Simulation summary

InGaZnO₄ in P2/m, Pt(Ga) center, Ga and Zn ordered in rows, charge +2, spin 1/2, about C1 symmetry, nucleus: O with 1 Pt at 1.91 Å, 1 Ga at 1.93 Å and 1 Zn at 2.11 Å, 1.91 Å from the atom with the most spin
functional: r²SCAN on HSE06 geometries
remark: in a test radical the isotropic part was over 25% off the all-electron value
isotropic ¹⁷O hyperfine constant A_iso: -38.5 MHz
¹⁷O axial hyperfine parameter b with A∥ = a + 2b: -20.3 MHz

gas-phase reaction Ti(N(CH3)2)4 + Si(NH2)4 → Ti(NHSi(NH2)3)(N(CH3)2)3 + HN(CH3)2, second reactant: a molecular model of an amino group; surface modeled: silicon nitride
functional: ωB97M-V//ωB97X-D3(BJ)
remark: not checked against measurements; another of the model's groups binds in the highest saddle, which may lie too low
activation enthalpy at 298 K relative to the separated reactants on the singlet surface: 32.4 kJ mol⁻¹

(N₂)_i in amorphous In–Ga–Zn–O (In:Ga:Zn = 3:1:1), εF at the CBM, chemical potential taken from N₂ gas
functional: HSE06 (relaxed in HSE06)
remark: a learned potential made the glass; not checked against measurements; without dispersion
standard deviation σ of ΔEf(q = 0) over sites adjoining voids: 0.44 eV

amorphous InGaZnO_x (In/Ga/Zn molar ratio 5/1/3), O atom (of a hydroxyl; neighbours In at 2.16 Å (which has 6 O), In at 2.17 Å (6 O), In at 2.38 Å (5 O); H at 1.003 Å; 1.0 Å from the defect) at interstitial H (charge +1; as a hydroxyl; nearest metals Zn at 2.4 Å, In at 2.7 Å, In at 2.9 Å, In at 2.9 Å and In at 2.9 Å)
functional: r2SCAN meta-GGA
remark: such values missed their lab check; a learned potential made the glass; includes a lasting rearrangement of the glass
oxygen-17 quadrupolar coupling C_Q: -4.38 MHz
electric field gradient asymmetry parameter: 0.71

dissociation of ReI⁻ into Re and I⁻ in the gas phase
functional: ωB97M-V//ωB97X-D3(BJ)
remark: not checked against measurements
dissociation energy D_0: 0.90 eV

HfO₂/SiO₂ dielectric stack on the (001) surface of Si₀.₇₅Ge₀.₂₅ constrained in plane to the Si lattice constant, O atom (bonded to 1 Si at 1.66 Å and 1 P at 1.66 Å with an angle of 152°; bonded to the added P; 0.1 Å into the Si0.75Ge0.25 from the Si0.75Ge0.25/SiO2 interface at the channel's upper face) at a Si dangling bond (backed by one Ge, one O and one Si) with P in place of the Si (charge 0; 0.5 Å into the Si0.75Ge0.25 from the Si0.75Ge0.25/SiO2 interface at the channel's upper face) in a stack
functional: PBEsol ΔSCF on HSE06 geometries
remark: atoms' shifts narrowly missed their lab check; one small model of the interface; the alloy is an ordered stand-in
defect-induced shift in the O 1s binding energy of the same atom: 0.10 eV
O 1s binding-energy shift excluding final-state screening, vs. the same atom with no defect: 0.32 eV
final-state contribution to the O 1s core-level shift relative to the same atom without the defect: -0.22 eV

rutile TiO2 in P42/mnm, Zn on Ti's site, charge 0
functional: r2SCAN meta-GGA
remark: such values missed their lab check, which had only other elements
Ti 2p EB(defective) − EB(pristine) in the initial-state picture for an atom 3.9 Å from the defect centre: -0.39 eV

amorphous Ta₂O₅ with 4.7×10¹⁴ OH/cm², reaction aniline → NHPh* + H* (by N-H scission), at a gas pressure of 10 Pa, in a 1.27 nm² simulation cell
functional: transition-state theory on rev-vdW-DF2//r²SCAN+rVV10
remark: this method missed its lab check on sticking probabilities; one patch of a glass that a learned potential made; the slab has a lower form; with estimated vibrations
base-10 logarithm of the unimolecular rate constant from the adsorbed state in s⁻¹ at 250 °C: 0.6

N DB with two Si back bonds near the Si₂N₂O/(001) Si interface, 4.6 Å into the amorphous Si2N2O from interface 1, total charge 0, reaction: N-H → bare N + H on a nearby anion
functional: r2SCAN meta-GGA
remark: one path at one site in one model; only H's modes are counted; not checked against measurements
ZPE correction to Ea,fwd with ordinary hydrogen (protium): -0.121 eV
zero-point vibrational energy (ZPVE) correction to the forward barrier height, deuterium case: -0.086 eV
zero-point contribution to the barrier of the back reaction with hydrogen: -0.149 eV
ZPE(transition state) − ZPE(final state) for deuterium: -0.105 eV
ZPE(final state) − ZPE(initial state), H isotope: 0.028 eV
difference in zero-point energy between products and reactants, with deuterium: 0.020 eV

product complex for the gas-phase silylation reaction SnCl₂ + SiH₄ → Sn(SiH₃)Cl + HCl, S = 0
functional: ωB97X-D3(BJ)
Sn–Cl distance (bond broken in the reaction): 3.04 angstrom
MBO(Sn–Cl) for the bond broken during the reaction: 0.23
H–Si distance (bond broken in the reaction): 3.67 angstrom
MBO(H–Si) for the bond broken during the reaction: 0.00
Sn-Si internuclear distance for the bond formed in going from reactants to products: 2.62 angstrom
Sn–Si Mayer BO (bond made in the reaction): 0.94

GaAs in P6₃mc, slip by 1/3[2-1-10] on (0001), on the shuffle plane
functional: HSE06 on r²SCAN geometries
remark: not checked against measurements; the cell has little or no gap
unstable stacking energy, atoms relaxed laterally as well as along the fault normal: 1255 mJ/m²

Si2ON2 in Cmc21, As on Si's site
functional: r²SCAN with HSE06 band edges
remark: a further charge may be stable; this method missed its lab check
highest thermodynamically stable charge state: 1 e

β-Si₃N₄, P(N) center, charge -1, spin 1/2, on the N site with 3 Si at a mean 1.74 Å, about C1 symmetry, nucleus: P with 3 Si at 2.08 to 2.18 Å, part of the defect, 2.18 Å from the atom with the most spin
functional: r²SCAN on HSE06 geometries
remark: this charge is never the stable one; the isotropic part lacks core polarization
isotropic hfcc a(³¹P): 14.8 MHz
³¹P anisotropic hyperfine coupling constant b (A∥ = a + 2b): 1.92 MHz

single rhodium adatom at a close-packed step of Ta(110)
functional: DFT (PBEsol)
remark: the same calculation in r2SCAN+rVV10 missed its lab check on metal adatoms
ΔE_ads at the bottom of the step, from the free atom (negative for exothermic adsorption): -7.931 eV

zinc blende ZnTe, Taᵢ center
functional: G₀W₀@r²SCAN + r²SCAN+rVV10 relaxation energies
remark: a lower state may be missing; spin-orbit coupling matters here, and is left out; less sure for a partly filled d or f shell; a charge may not be stable; not converged with the cell's size; not checked against measurements
(−1/0) charge transition level above the VBM: 2.48 eV

gas-phase reaction Zr(MeCp)2Me(OMe) + HF → Zr(MeCp)MeF(OMe) + MeCpH
functional: PBE0-D3(BJ)
imaginary frequency of the transition state (absolute value): 546 cm-1
interatomic distance between fluorine and hydrogen in the transition state, for the bond that breaks: 1.125 angstrom
interatomic distance between zirconium and carbon in the transition state, for the bond that breaks: 3.707 angstrom
interatomic distance between carbon and hydrogen in the transition state, for the bond that forms: 1.434 angstrom
interatomic distance between zirconium and fluorine in the transition state, for the bond that forms: 2.196 angstrom

gas-phase dissociative ionization e⁻ + SnCp2 → SnCp⁺ + Cp + 2 e⁻
functional: r²SCAN-D4//ωB97X-D3(BJ)
remark: not checked against measurements
thermochemical onset at 0 K: 7.82 eV

2H-MoS₂ (space group P63/mmc) with As replacing 2.08% of the S atoms (7.7×10²⁰ cm⁻³), neutral dopants periodically arranged in the layered bulk, cell fixed to the undoped r2SCAN+rVV10 one, spin-orbit interaction omitted
functional: LAK on r²SCAN+rVV10 geometries
remark: the same calculation in HSE06 missed its lab check
theoretical band-gap change ΔEg for jellium hole doping of the pure host to the same carrier concentration: 0.005 eV
optical effective mass of the undoped host with the same number of holes in a jellium background: 0.855 m0
ħω_p (unscreened, undoped host with jellium background, equal hole density): 1.11 eV

Zr5Si4 in P41212
functional: rev-vdW-DF2
ΔfH at T = 298 K within the harmonic approximation: -0.908 eV atom⁻¹

clean TiN(100) surface, reaction Hthd → C11H19O2* + H* (by C-H scission, with the H going to the surface's N; Hthd = 2,2,6,6-tetramethyl-3,5-heptanedione (enol)), 1.78 nm² surface unit cell
functional: r²SCAN+rVV10
remark: this method missed its lab check on barriers
activation barrier from the adsorbed state: 2.04 eV
transition-state energy relative to the separated reactants: -0.33 eV

gaseous ZrCl4(C2H4), name: tetrachloro(ethylene)zirconium
functional: r²SCAN-D4//ωB97X-D3(BJ)
remark: not checked against measurements; DFT may falsely share the charge between the ion's pieces
AIE (cation is a loosely bound fragment complex): 9.47 eV

reaction Ta(N(CH3)2)(NH)* → Ta(N(CH3)2)N* + H* on N-terminated ε-TaN(10-11)
functional: optB88-vdW//rev-vdW-DF2
remark: this method puts whole depositions too far uphill
reaction energy E_rxn, non-interacting separate adsorbates: -0.77 eV

Al at the Σ11 (113)[1-10] symmetric tilt grain boundary in fcc Ir, substituting for Ir, 2.72 solute atoms per nm²
functional: PBEsol + Landauer transport
remark: the same calculation in r2SCAN missed its lab check on pure metals' clean boundaries; may not be converged
ΔγGB (specific resistance change from the clean GB): 0.191 fΩ m²
RA: 0.470 fΩ m²
average reflection probability R: 49.0 %
Landauer conductance per unit area: 1.044 ×10¹⁵ S/m²

dissociative attachment process e + C₂F₃ → F⁻ + CF₂C in the gas phase, parent molecule: trifluorovinyl radical
functional: B2GP-PLYP-D3(BJ)//ωB97X-D3(BJ)
remark: not checked against measurements
thermochemical onset at 0 K: 1.14 eV

Ru(EtCp)2 adsorbed on bare rutile SnO2(110), undissociated, 0.78 molecules/nm²
functional: r²SCAN+rVV10
shortest C_ads–Sn_surf bond distance: 2.46 angstrom
largest change in d(C–C) from the free to the adsorbed molecule: 0.036 angstrom
largest change in Ru-C bond length on adsorption: 0.030 angstrom
largest change in C-H bond length on adsorption: 0.021 angstrom

amorphous ternary oxide containing gallium and zinc in a mole ratio of 1 to 2, O atom (bonded to 2 Ga and 1 Zn; 3.27 Å from the defect) at an O vacancy (charge 0; the missing O was bonded to 1 Ga and 2 Zn; nearest metals Zn at 1.4 Å, Ga at 1.5 Å, Zn at 2.2 Å, Ga at 3.2 Å and Ga at 3.5 Å)
functional: r2SCAN meta-GGA
remark: such values missed their lab check; a learned potential made the glass; the sign means little, as η is near 1
oxygen-17 quadrupolar coupling C_Q: 4.89 MHz
electric field gradient asymmetry parameter: 0.93

gas-phase dissociative electron attachment e⁻ + Co(CO)(NO)(CNMe) → Co(CO)(NO) + CNMe⁻ (as loosely held pieces), CNMe: methyl isocyanide
functional: r²SCAN-D4//ωB97X-D3(BJ)
remark: not checked against measurements
thermochemical onset at 0 K: 2.08 eV

3R-stacked bilayer MoSe₂ (AbA BcB), biaxial strain ε = +2%, site order: bottom to top, uppercase = anion
functional: r²SCAN+rVV10
remark: not checked against measurements
interlayer distance between facing atomic planes: 3.217 angstrom
change in electrostatic potential from the bottom vacuum to the top vacuum: -54.8 mV
interlayer shear phonon frequency with the layers treated as rigid: 16.9 cm-1
wavenumber of the rigid-layer breathing mode: 28.9 cm-1
EVB(K) − E_(VB−1)(K): 59 meV
difference in mean electrostatic potential at the atomic sites (upper layer minus lower): -53.3 mV

the gas-phase dissociative electron attachment e⁻ + OsMe4 → OsMe3⁻ + CH3
functional: r²SCAN-D4//ωB97X-D3(BJ)
remark: not checked against measurements
thermochemical onset at 0 K: 2.16 eV

gaseous LaCl2(NEtMe), name: dichloro(ethylmethylamido)lanthanum
functional: ωB97M-V without VV10//ωB97X-D3(BJ)
remark: not checked against measurements
mean static electronic polarizability volume α′: 18.1 Å³

gaseous MoCl4(OH)⁺, singlet, cation of: tetrachloro(hydroxo)molybdenum
functional: ωB97X-D3(BJ)
zero-point vibrational energy (ZPVE): 0.547 eV
lowest normal-mode frequency (harmonic): 51 cm-1
ω_max (harmonic): 3772 cm-1

AbA/BcB/CaC/AcA-stacked 4-layer MoS₂, registry given bottom first, anions in caps
functional: r²SCAN+rVV10
remark: not checked against measurements
interlayer adhesion energy per interface: 22.13 meV Å⁻²
change in electrostatic potential from the bottom vacuum to the top vacuum: -112.0 mV
out-of-plane 2D polarization (positive upward): -0.992 pC/m